At the r2SCAN meta-GGA level, wurtzite BP (space group P63mc) shows a highest phonon frequency of 819 cm-1, a highest longitudinal phonon frequency at gamma of 819 cm-1, a mean phonon frequency of 550 cm-1, a Debye temperature of the mean phonon frequency of 1055 K, a widest phonon gap of 145 cm-1 and a zero point energy of 102.3 meV/atom. In experiments on BP (F-43m), the zone-centre LO phonon is 25 THz and the Debye temperature is 985 K.

At the r2SCAN meta-GGA level, CoCu4Ge2S7 (space group C2) shows a highest phonon frequency of 398 cm-1, a highest longitudinal phonon frequency at gamma of 393 cm-1, a mean phonon frequency of 214 cm-1, a Debye temperature of the mean phonon frequency of 410 K, a widest phonon gap of 61 cm-1 and a zero point energy of 39.8 meV/atom.

According to r2SCAN meta-GGA, SrTeO4 (space group Pbcn) has a highest phonon frequency of 792 cm-1, a highest longitudinal phonon frequency at gamma of 792 cm-1, a mean phonon frequency of 362 cm-1, a Debye temperature of the mean phonon frequency of 695 K, a widest phonon gap of 43 cm-1 and a zero point energy of 67.4 meV/atom.

At the r2SCAN+rVV10 level, Ca(H2SO4)2(HSO4)2 (space group P-1) shows a highest phonon frequency of 3258 cm-1, a highest longitudinal phonon frequency at gamma of 3258 cm-1, a mean phonon frequency of 765 cm-1, a Debye temperature of the mean phonon frequency of 1467 K, a widest phonon gap of 1298 cm-1 and a zero point energy of 142.2 meV/atom.